Computed values

free-standing Hf<sub>0.5</sub>Zr<sub>0.5</sub>O<sub>2</sub> slab (parent phase: non-polar orthorhombic Pbcn, orientation: (011), cation layers: 8), indices in the a, b, c = 4.9, 5.7, 5.2 Å setting, Hf/Zr alternating plane by plane, after adsorption of 3 H<sub>2</sub>O per side per 38 Å² cell by r2SCAN+rVV10 (remark: not checked against measurements; sensitive to the arrangement of H) => unsigned vacuum potential jump ΔV<sub>vac</sub> between opposite faces 0.24 eV, ionisation energy minus that of the adsorbate-free film (taken from the bulk valence band edge, mean of both sides) -1.24 eV
unsupported 8-cation-layer HfO<sub>2</sub> (110) slab cleaved from the tetragonal P42/nmc phase, indices referred to a 3.6 × 3.6 × 5.2 Å cell, in-plane lattice parameters optimized, as-cut areas used, clean surfaces by r2SCAN+rVV10 (remark: not checked against measurements) => unsigned vacuum potential jump ΔV<sub>vac</sub> between opposite faces 0.08 eV